We ran DFT-r2SCAN on CeFeC₂ [Cc] and found that its formation energy from the elements is -0.25 eV/atom.

When Ag₃Cl₂F(110) surface [I4/mmm] is calculated with DFT-r2SCAN, the specific surface energy is 0.17 J/m².

When Ti₂Co₃RhSn₂ [Pn3̄m] is calculated with DFT-r2SCAN, the mass density is 8.78 g/cm³, the decomposition energy (negative if stable) is 18 meV per atom, the atomization energy per atom is 4.90 eV/atom and the DOS at E_F is 0.21 per eV per atom.

When YFeSi [P4/nmm] is calculated with PBEsol with the coupling to phonons, the electronic specific heat coefficient γ is 10.01 mJ/(mol K²).

When FeSnSe₃ [P2₁/m] is calculated with r²SCAN+rVV10, the mass density is 5.62 g/cm³, the decomposition energy (negative if stable) is 28 meV per atom, the atomization energy per atom is 3.70 eV/atom and the DOS at E_F is 0.09 per eV per atom.

We ran DFT-r2SCAN on TiTa₃N₆ [Cm] and found that its mean atomic volume is 12.1 Å³/atom.

We ran DFT-r2SCAN on Gd₄O₅ [P2] and found that its largest local moment is 8.32 μ_B, its magnetisation μ_0M is 0.00 T and its ferromagnetic stabilization energy relative to the lowest competing magnetic order is -5 meV per magnetic atom.

We ran r²SCAN+rVV10 on LaNbS₄ [P1̄] and found that its mass density is 4.60 g/cm³, its decomposition energy (negative if stable) is 58 meV per atom and its DOS at E_F is 0.27 per eV per atom.

We ran DFT-r2SCAN on GeRuSiO₆ [P4₂nm] and found that its mass density is 5.95 g/cm³, its decomposition energy (negative if stable) is 99 meV per atom and its atomization energy per atom is 5.46 eV/atom.

We ran DFT-r2SCAN on the (01-12) surface of Li2CdGe3 [P3m1] and found that its specific surface energy is 0.52 J/m².

When BaCa₂V₁₈O₄₈ [P1̄] is calculated with r²SCAN+U, the total magnetic moment per atom is 0.00 Bohr magnetons per atom.

When NbCoAs2 [P63/mmc] is calculated with r²SCAN+rVV10, the total magnetic moment per atom is 0.00 Bohr magnetons per atom.